DFT results

Task: estimate the HSE result for Ge2TeSe in R3m.
Answer: calculated least direct gap 0.90 eV and calculated band gap with spin-orbit coupling 0.63 eV

Q: What does r2SCAN+U+rVV10 give for Co3Mn4O14 in C2?
A: The calculated least direct gap is 1.69 eV.

Q: What does r²SCAN give for Cs3Ti2ON3 in Pnma?
A: The calculated least direct gap is 2.34 eV.

Task: estimate the HSE result for Ba2HoBiO6 in R-3 (remark: 4f levels left out).
Answer: calculated least direct gap 3.79 eV and calculated band gap with spin-orbit coupling 3.74 eV

Q: What does HSE give for SrGeSF in R-3m?
A: The calculated least direct gap is 0.37 eV and the calculated band gap with spin-orbit coupling is 0.28 eV.

Task: estimate the HSE result for Sr3SiO5 in I4/mcm.
Answer: calculated least direct gap 5.59 eV

Task: estimate the HSE result for DyY3S6 in P21/m (remark: 4f levels left out).
Answer: calculated least direct gap 1.38 eV and calculated band gap with spin-orbit coupling 1.37 eV

Task: estimate the HSE result for Mg8Se2S5Cl2 in Immm.
Answer: calculated least direct gap 3.65 eV and calculated band gap with spin-orbit coupling 3.52 eV